Simulation summary

Task: estimate the DFT (r2SCAN) result for the (10-10) surface of Ta3Se4 in P63/m.
Answer: surface energy 0.61 J/m²

Task: estimate the r²SCAN+rVV10 result for the (001) surface plane of BaSrLaBiO6 in P-1.
Answer: surface energy 1.07 J/m²

Q: What does DFT (r2SCAN) give for the (001) surface of Sr3Nb2O7 in Cmcm (remark: perhaps lowered by a distortion)?
A: The surface energy is 1.13 J/m².

Task: estimate the DFT (r2SCAN) result for the (010) surface of Ag8Cd16Ga7AlS32 in Cm.
Answer: surface energy 0.46 J/m²

Task: estimate the DFT (PBEsol) result for the (331) surface of Zr5N2 in C2/c.
Answer: surface energy 2.18 J/m²

Q: What does DFT (r2SCAN) give for the (201) surface plane of tau-MnAl in P4/mmm?
A: The surface energy is 1.79 J/m².

Task: estimate the r²SCAN+rVV10 result for the (211) surface plane of TaV3C2 in Imma.
Answer: surface energy 3.10 J/m²

Q: What does DFT (r2SCAN) give for the (11-2) surface plane of CaAu6 in C2/c?
A: The surface energy is 1.00 J/m².

Task: estimate the DFT (r2SCAN) result for the (10-11) surface of Nb3AlC2 in P63/mmc.
Answer: surface energy 2.36 J/m²

Task: estimate the DFT (r2SCAN) result for the (221) surface plane of L12 Mg3In in Pm-3m.
Answer: surface energy 0.67 J/m²

Task: estimate the r²SCAN+rVV10 result for the (10-11) surface plane of NiAs-type TiAs.
Answer: surface energy 1.75 J/m²

Task: estimate the DFT (r2SCAN) result for the (110) surface plane of stannite Cu2HgSnS4.
Answer: surface energy 0.45 J/m²